Simulation summary

Al3Ga3As3SbP2 [P31m], Sn at the Ga position, 1/9 substitution
functional: WC
remark: doubtful: it includes the strain energy of another functional's geometry
substitution energy: 1.19 eV

CrPtSe4 [P-3m1], Br substituting for Se (next to 3 Cr), 1 in 16
functional: SevenNet-l3i5 (machine-learned potential)
remark: doubtful: it includes the strain energy of another functional's geometry
substitution energy: -0.51 eV

WMo3S8 [Pmm2], As substituting for S (site 3 of 4), 1 in 16
functional: DFT-PBE
remark: doubtful: it includes the strain energy of another functional's geometry
substitution energy: 2.02 eV

SnSi3 [R3], Al substituting for Sn (site 3 of 3), 1 in 6
functional: r²SCAN+rVV10
remark: doubtful: it includes the strain energy of another functional's geometry
substitution energy: 0.26 eV